Task: estimate the SevenNet-l3i5 (machine-learned potential) result for hexagonal ordered Ta0.5Nb0.5N (space group P-6m2).
Answer: elastic constant C44 182.2 GPa

Task: estimate the PET-MAD-S 1.6 (machine-learned potential) result for orthorhombic ordered Na0.5Li0.5MgF3 (space group Amm2).
Answer: volume 10.3 Å³/atom

Q: What does PBE give for the (100) surface of tetragonal ZrOS (space group P4/nmm) (14.4 Å film)?
A: The computed smallest direct gap is 1.288 eV.

Q: What does PBE give for an atomically thin sheet of tetragonal PbZnO2 (space group P4mm) (2-layer stack) (remark: doubtful)?
A: The electron affinity is 3.23 eV.

Task: estimate the BLYP result for the (100) surface of Ru5Si3 (space group Pbam) (13.0 Å film) (remark: doubtful: it includes the strain energy of another functional's geometry).
Answer: surface energy 1.60 J/m2

Q: What does PBE give for a neutral N self-interstitial in hexagonal Nb3CN2 (space group P-6m2) (24-atom supercell, referenced to the pure elements)?
A: The formation energy is 2.32 eV.

Q: What does PBE give for the monoclinic ordered Hf0.5Ti0.5GeSi(100) surface (space group C2) (8.8 Å thin film)?
A: The mean distance to the nearest neighbour is 2.602 Å, the distance between the film's outermost nuclei is 6.771 Å and the shortest distance between two atoms is 2.571 Å.

Task: estimate the LDA result for a neutral Pb-on-P antisite defect in tetragonal PbCdPF (space group P4/nmm) (32-atom supercell, referenced to the pure elements) (remark: doubtful: it includes the strain energy of another functional's geometry).
Answer: formation energy 0.89 eV

Task: estimate the r2SCAN+rVV10 result for the orthorhombic Ni5CuAl6(010) surface (space group Cmmm) (6.1 Å thin film).
Answer: work function 4.82 eV

Task: estimate the WC result for orthorhombic ordered CdSe0.75Te0.25 (space group Pmm2).
Answer: formation energy -0.48 eV/atom

Q: What does HSE06 give for an atomically thin sheet of InS?
A: The electron affinity is 3.46 eV.

Q: What does r²SCAN give for N substituting for S (site 1 of 4) in Cd5S4Se (space group Cm) (1 in 12)?
A: The lattice constant a is 7.171 Å, the lattice constant b is 4.142 Å, the lattice constant c is 17.17 Å, the mean distance from the doped site to its 4 nearest neighbours is 2.183 Å and the change in volume per atom is -3.102 %.

Task: estimate the PET-MAD-S 1.6 (machine-learned potential) result for AgAl (space group R-3m).
Answer: volume 16.5 Å³/atom

Task: estimate the PET-MAD-S 1.6 (machine-learned potential) result for a neutral Ca vacancy in CaN2 (space group I4/mmm) (24-atom cell, N-rich).
Answer: formation energy 0.70 eV

Task: estimate the PBE result for substitutional Cd on the Bi site in a sheet of BiSbTe3 (1-in-4 replacement).
Answer: lattice constant a 4.324 Å, lattice constant b 7.562 Å, height between the outermost atoms 7.535 Å, mean distance from the doped site to its 6 nearest neighbours 3.129 Å and change in area per atom -1.145 %

Q: What does LDA give for rhombohedral ScGeSbTe4 (space group R3m)?
A: The density of states within about 0.4 eV of the Fermi level is 0.157 states/eV per atom.